{"formula": "the reaction SiH3N(CH3)2* → N(CH3)2* + SiH3* on Sc/Si-terminated ScSi(010) (axes c < a < b)", "xc": "rev-vdW-DF2", "remark": "the saddle has no imaginary mode on a rigid slab", "d(N–Si) at the transition state for the bond being cleaved [angstrom]": 2.76, "total net Bader charge of the adsorbed species in the TS geometry [e]": -1.17, "ZPE correction to Ea,fwd [eV]": -0.07}
{"formula": "SiH3N(C(CH3)(NCH3))(CH3)(ads) → Me-amd(ads) + SiH3(ads) on NiSi(010) with Ni/Si termination (axes b < a < c)", "case": "Me-amd: N,N'-dimethylacetamidinate", "xc": "rev-vdW-DF2", "remark": "it probably has a faster way to split", "d(N–Si) at the transition state for the bond being cleaved [angstrom]": 2.24, "abs(ν_imag) at the TS, rigid slab [cm⁻¹]": 182, "total net Bader charge of the adsorbed species in the TS geometry [e]": -0.53, "ZPE correction to Ea,fwd [eV]": -0.04}
{"formula": "SiF2N(CH3)2* dissociation into N(CH3)2* and SiF2* on the Si/Ti-terminated Ti5Si3(0001) surface", "xc": "rev-vdW-DF2", "remark": "the program warned about an electronic state; the barrier may be too low, as DFT didn't follow the whole path", "d(N–Si) at the transition state for the bond being cleaved [angstrom]": 3.37, "abs(ν_imag) at the TS, rigid slab [cm⁻¹]": 103, "total net Bader charge of the adsorbed species in the TS geometry [e]": -1.27, "ZPE correction to Ea,fwd [eV]": -0.06}
{"formula": "reaction SiH3N(CH3)2* → N(CH3)2* + SiH3* on Si-terminated PtSi(011) (axes b < a < c) precovered with 3.8 N(CH3)2 per nm²", "case": "1.58 nm² cell", "xc": "rev-vdW-DF2", "d(N–Si) at the transition state for the bond being cleaved [angstrom]": 2.04, "abs(ν_imag) at the TS, rigid slab [cm⁻¹]": 189, "total net Bader charge of the adsorbed species in the TS geometry [e]": -0.30, "ZPE correction to Ea,fwd [eV]": -0.06}
{"formula": "the reaction SiH3N(CH3)2* → N(CH3)2* + SiH3* on Si-terminated IrSi(011) (axes b < a < c) precovered with 7.6 Si per nm²", "case": "1.57 nm² cell", "xc": "rev-vdW-DF2", "d(N–Si) at the transition state for the bond being cleaved [angstrom]": 2.53, "abs(ν_imag) at the TS, rigid slab [cm⁻¹]": 108, "total net Bader charge of the adsorbed species in the TS geometry [e]": -0.44, "ZPE correction to Ea,fwd [eV]": -0.06}
{"formula": "the reaction SiH3N(CH3)2* → N(CH3)2* + SiH3* on Si-terminated CoSi2(111) precovered with 5.4 Co per nm²", "case": "1.12 nm² cell", "xc": "rev-vdW-DF2", "d(N–Si) at the transition state for the bond being cleaved [angstrom]": 3.08, "abs(ν_imag) at the TS, rigid slab [cm⁻¹]": 185, "total net Bader charge of the adsorbed species in the TS geometry [e]": -0.13, "ZPE correction to Ea,fwd [eV]": -0.08}